Computed values

formula & space group & theory & remark & result \\
\hline
Sr2MgSbO6 & Fm-3m & r2SCAN & - & avg. spin mag. moment per O (own + induced) 0.16 μ_B \\
Co2O(PO4) & I41/amd & r2SCAN & - & avg. spin mag. moment per Co (own + induced) 3.2 μ_B \\
beta-vanadyl sulfate & Pnma, No. 62 & r2SCAN+U & - & avg. spin mag. moment per V (own + induced) 1 μ_B \\
Sc$_{6}$FeCo & I4/mmm, No. 139 & r2SCAN & - & avg. spin mag. moment per Fe (own + induced) 1.17 μ_B; avg. spin mag. moment per Co (own + induced) 1.96 μ_B \\
Ca2Fe2O7 & Fd-3m & r2SCAN & - & avg. spin mag. moment per Fe (own + induced) 2.98 μ_B \\
NH4V(NH3)O(PO4) & P21 & r2SCAN+U+rVV10 & - & avg. spin mag. moment per V (own + induced) 1 μ_B \\
Tl2TcBr4Cl2 & C2/m & r2SCAN+rVV10 & - & avg. spin mag. moment per Tc (own + induced) 3 μ_B \\
alpha-manganese telluride & P6$_{3}$/mmc, No. 194 & r2SCAN & - & avg. spin mag. moment per Mn (own + induced) 4.75 μ_B \\
YFeIrO$_{6}$ & P$\bar{3}$1c, No. 163 & r2SCAN & - & avg. spin mag. moment per Fe (own + induced) 4.6 μ_B; avg. spin mag. moment per Ir (own + induced) 2.6 μ_B \\
CuPdRh$_{2}$O$_{6}$ & Cmmm, No. 65 & r2SCAN & - & avg. spin mag. moment per Cu (own + induced) 0.98 μ_B; avg. spin mag. moment per Rh (own + induced) 0.80 μ_B \\
Li$_{2}$NiO$_{2}$ & P$\bar{3}$m1, No. 164 & r2SCAN+U & - & avg. spin mag. moment per Ni (own + induced) 2 μ_B \\
V$_{2}$Cr$_{2}$Al & R$\bar{3}$m, No. 166 & r2SCAN & With all its spins parallel, the crystal lies 56 meV per spin above this order in r2SCAN, which is far less than in the model. So its spins don't follow the model, and none of these values can be relied on & avg. spin mag. moment per V (own + induced) 1.59 μ_B; avg. spin mag. moment per Cr (own + induced) 2.25 μ_B \\
Na$_{6}$MnCl$_{8}$ & Fm$\bar{3}$m, No. 225 & r2SCAN+U & - & avg. spin mag. moment per Mn (own + induced) 5 μ_B \\
Ba3Rh2ZrO9 & P63/mmc & r2SCAN & - & avg. spin mag. moment per Rh (own + induced) 1 μ_B \\
RbGdFeO$_{3}$ & P2$_{1}$/m, No. 11 & r2SCAN & - & avg. spin mag. moment per Gd (own + induced) 6.97 μ_B; avg. spin mag. moment per Fe (own + induced) 3.9 μ_B \\
Sr$_{2}$MgRuO$_{6}$ & Fm$\bar{3}$m, No. 225 & r2SCAN & - & avg. spin mag. moment per Ru (own + induced) 1.98 μ_B \\